DFT results

BeGa4S7 (Imm2) by DFT (r2SCAN) => formation energy -0.86 eV per atom
neodymium molybdenum chromium boride Nd₃MoCr₂B₁₂ (C2/m), (13-3)-oriented surface by DFT (r2SCAN) => work function 3.67 eV